At the r²SCAN+rVV10 level, the band of the bend of OH bonded to Si (mixed with the Si-O stretch of OH bonded to Si; motion of the slab's own bonds; the lower in wavenumber of 2 such; 2 modes per cell) at the reacting site before the step O-HfCl3* + Me2NNH2 → O-HfCl2(NHNMe2)* + HCl (earlier: HfCl4 binds at O-H and loses Cl as HCl) on α-cristobalite SiO2(101) with a single-silanol density of 4.9 nm⁻² (slab model with a cell area of 1.6 nm²) (remark: less sure, as it couples to atoms that were held) shows a participation of the named motion in the band of 62 %.